Calculated properties

r2SCAN+U predicts that triclinic In2CrF6 (#2) has an electron effective mass for density of states calculations of 1.1 m0, an effective DOS Nc (T = 300 K) of 2.8e+19 per cm³, a separation between the lowest conduction band and the next one of the same spin of 0.33 eV, a valence-band hole effective mass of 9.4 m0, a valence-band density-of-states effective mass of 10 m0 and a hole effective density of states (Nv) at 300 K of 8.1e+20 per cm³.
r²SCAN predicts that orthorhombic Ga2SiF6 (#58) has an electron effective mass for density of states calculations of 1.5 m0, an effective DOS Nc (T = 300 K) of 4.6e+19 per cm³, an energy separation between the two lowest conduction bands of 0.00 eV, a valence-band hole effective mass of 4.6 m0, a valence-band density-of-states effective mass of 8.0 m0 and a hole effective density of states (Nv) at 300 K of 5.7e+20 per cm³.